First-principles data

r2SCAN meta-GGA predicts that the (10-10) surface of CaCu2Al3 (space group P6/mmm) has a specific surface energy of 1.19 J/m2.

r2SCAN meta-GGA predicts that Al2CTe (space group I-42d) has a r2SCAN high-frequency relative permittivity of 8.36.

G0W0 with spin-orbit coupling gives Bi2WO6 (space group Pca21) a calculated energy gap of 3.68 eV.

r2SCAN meta-GGA gives the (112) surface of Ta4W3Ru (space group Pmmm) a specific surface energy of 3.13 J/m2.

HSE06 hybrid DFT predicts that MgUF6 (space group Fm-3m) has a calculated energy gap of 3.61 eV.

r2SCAN meta-GGA predicts that CrRu3 (space group P63/mmc) has a bulk elastic modulus of 243 GPa.

the Boltzmann equation for a metal (r2SCAN, scaled by Ziman's formula, with PBEsol's spin-orbit correction) predicts that SrLa8Ir4 (space group C2/m) has a phonon contribution to the resistivity at 77 K from Ziman's formula with the r2SCAN functional and any spin-orbit coupling (SOC) correction of 41.67 uOhm cm.

r2SCAN meta-GGA gives SrSn2O5 (space group Pbam) a volume of 14.0 Å3/atom.